Calculated properties

Compound	System	Functional	Remark	Result
Si(111) terminated with 1 ML Cl (one per top Si atom) and carrying an extra 6.9 Cl/nm²	reaction Cl(g) → Cl(surface), lateral cell area of 1.15 nm²	r²SCAN+rVV10	this method missed its lab check on metals; a rebuilt layer, which a real surface needn't reach	mean energy change of the reaction on going from zero to this coverage -2.57 eV
rearranged configuration of a-Al₂O₃ with surface OH after HCl adsorption at 3.6 molecules/nm²	reaction HCl(g) → HCl(surface, split or whole), lateral cell area of 1.11 nm²	RPBE//r²SCAN+rVV10	not checked against measurements; a rebuilt layer, which a real surface needn't reach; one patch of a glass that a learned potential made	mean energy change of the reaction on going from zero to this coverage -0.62 eV; average reaction energy from 1.8 per nm² to this coverage -0.45 eV
amorphous HfO2 with 6.7 OH per nm², after replacing 1.7 OH per nm² by Cl	reaction OH(surface) + 1/2 Cl2(g) → Cl(surface) + 1/2 O2(g) + 1/2 H2(g), 1.20 nm² cell	HSE06//r²SCAN+rVV10	not checked against measurements; a rebuilt layer, which a real surface needn't reach; one patch of a glass that a learned potential made	mean energy change of the reaction on going from zero to this coverage 1.13 eV
initially clean Cu(110) after adsorption of 8.4 S atoms per nm²	reaction S(g) → S(surface), lateral cell area of 0.72 nm²	rev-vdW-DF2//r²SCAN+rVV10	r2SCAN+rVV10 missed its lab check; a rebuilt layer, which a real surface needn't reach	mean energy change of the reaction on going from zero to this coverage -4.50 eV
(2×2)-O/Ru(0001) (1/4 ML O, hcp) with an additional 23.8 F nm⁻² adsorbed	reaction F(g) → F(surface), lateral cell area of 1.01 nm²	rev-vdW-DF2//r²SCAN+rVV10	r2SCAN+rVV10 missed its lab check; a rebuilt layer, which a real surface needn't reach	mean energy change of the reaction on going from zero to this coverage -3.52 eV
initially clean Al(110) after adsorption of 2.2 F atoms per nm²	reaction 1/2 F2(g) → F(surface), lateral cell area of 0.90 nm²	rev-vdW-DF2//r²SCAN+rVV10	r2SCAN+rVV10 missed its lab check	mean energy change of the reaction on going from zero to this coverage -4.32 eV; average reaction energy from 1.1 per nm² to this coverage -4.29 eV
(0001) surface of β-Si₃N₄ bearing 6.0 OH and 6.0 NH per nm², after 0.7 OH per nm² were replaced by Cl	reaction OH(surface) + 1/2 Cl2(g) → Cl(surface) + 1/2 O2(g) + 1/2 H2(g), lateral cell area of 1.50 nm²	rev-vdW-DF2//r²SCAN+rVV10	not checked against measurements; the starting surface has a lower form	mean energy change of the reaction on going from zero to this coverage 1.85 eV
OH-covered anatase TiO₂(001) with 4.7 nm⁻² on-top OH, after one-for-one Cl-for-OH exchange of 4.7 OH nm⁻²	reaction OH(surface) + HCl(g) → Cl(surface) + H2O(g), lateral cell area of 1.28 nm²	r²SCAN+rVV10	not checked against measurements	mean energy change of the reaction on going from zero to this coverage 0.00 eV; average reaction energy from 3.1 per nm² to this coverage 0.09 eV
initially clean bixbyite In₂O₃(111) after adsorption of 1.7 HF/nm²	reaction HF(g) → HF(surface, split or whole), lateral cell area of 1.78 nm²	rev-vdW-DF2//r²SCAN+rVV10	not checked against measurements	mean energy change of the reaction on going from zero to this coverage -1.75 eV; average reaction energy from 0.6 per nm² to this coverage -1.70 eV
monolayer MoS2, after replacing 5.7 S per nm² by F	reaction S(surface) + HF(g) + 1/2 H2(g) → F(surface) + H2S(g), 1.40 nm² cell	r²SCAN+rVV10	not checked against measurements; a rebuilt layer, which a real surface needn't reach	mean energy change of the reaction on going from zero to this coverage 1.51 eV; average reaction energy from 2.9 per nm² to this coverage 1.05 eV
initially bare Ni(111), after adsorbing 9.6 Cl per nm²	reaction HCl(g) → Cl(surface) + 1/2 H2(g), 0.62 nm² cell	r²SCAN+rVV10	this method missed its lab check	mean energy change of the reaction on going from zero to this coverage -1.07 eV
clean TiN(100) surface after uptake of 22.4 O atoms/nm²	reaction 1/2 O2(g) → O(surface), lateral cell area of 0.71 nm²	RPBE//r²SCAN+rVV10	not checked against measurements; a rebuilt layer, which a real surface needn't reach; the slab may be too thin	mean energy change of the reaction on going from zero to this coverage -2.57 eV; average reaction energy from 16.8 per nm² to this coverage -1.64 eV
originally adsorbate-free Ge(100) with buckled dimer rows in p(2×2) order, with 18.8 O nm⁻² added by adsorption	reaction H2O(g) → O(surface) + H2(g), lateral cell area of 1.28 nm²	rev-vdW-DF2//r²SCAN+rVV10	r2SCAN+rVV10 missed its lab check on metals; a rebuilt layer, which a real surface needn't reach	mean energy change of the reaction on going from zero to this coverage -0.14 eV
initially clean Ir(111) after adsorption of 3.9 H atoms per nm²	reaction 1/2 H2(g) → H(surface), lateral cell area of 0.76 nm²	rev-vdW-DF2//r²SCAN+rVV10	r2SCAN+rVV10 missed its lab check	mean energy change of the reaction on going from zero to this coverage -0.51 eV; average reaction energy from 1.3 per nm² to this coverage -0.52 eV
clean RuAl(110) surface after uptake of 23.9 O atoms/nm²	reaction O(g) → O(surface), lateral cell area of 1.00 nm²	rev-vdW-DF2//r²SCAN+rVV10	r2SCAN+rVV10 missed its lab check; a rebuilt layer, which a real surface needn't reach; r2SCAN+rVV10's magnetism here may be an artefact	mean energy change of the reaction on going from zero to this coverage -6.87 eV
initially clean Pt(111) after adsorption of 30.0 O atoms per nm²	reaction H2O(g) → O(surface) + H2(g), lateral cell area of 0.80 nm²	rev-vdW-DF2//r²SCAN+rVV10	r2SCAN+rVV10 missed its lab check; a rebuilt layer, which a real surface needn't reach; r2SCAN+rVV10's magnetism here may be an artefact	mean energy change of the reaction on going from zero to this coverage 1.57 eV
initially bare Si0.5Ge0.5(100), with buckled dimers (p(2×2)), after adsorbing 1.6 F per nm²	reaction HF(g) → F(surface) + 1/2 H2(g), lateral cell area of 1.23 nm²	RPBE//r²SCAN+rVV10	r2SCAN+rVV10 missed its lab check on metals; one random arrangement of the alloy	mean energy change of the reaction on going from zero to this coverage -1.41 eV
reorganized amorphous SiO₂ surface with free OH sites after HF adsorption to a coverage of 4.1 nm⁻²	reaction HF(g) → HF(surface, split or whole), lateral cell area of 1.45 nm²	HSE06//r²SCAN+rVV10	not checked against measurements; a rebuilt layer, which a real surface needn't reach; its edge-sharing tetrahedra may be unusually reactive; one patch of a glass that a learned potential made	mean energy change of the reaction on going from zero to this coverage -1.29 eV; average reaction energy from 2.8 per nm² to this coverage -0.72 eV
rearranged, initially bare β-Ga₂O₃(010) with 0.7 O/nm² each replaced by 2 Br	reaction O(surface) + 2 HBr(g) → 2 Br(surface) + H2O(g), lateral cell area of 1.37 nm²	HSE06//r²SCAN+rVV10	not checked against measurements; a rebuilt layer, which a real surface needn't reach	mean energy change of the reaction on going from zero to this coverage -3.11 eV